Calculated properties

monoclinic PdTcBr6 [C2/m] | r²SCAN+rVV10 | average volume per atom: 28.4 Å^3/atom
KCuS [P63/mmc] | r²SCAN+rVV10 | formation energy: -0.84 eV atom⁻¹
cubic LiGdPdGe [F-43m] | PBE | average volume per atom: 17.8 Å^3/atom
BaRuH8 [Cmcm] | r²SCAN | crystal density: 3.78 g cm⁻³ | energy above the lowest-energy combination of other phases: 23 meV/atom | cohesive energy: 3.01 eV atom⁻¹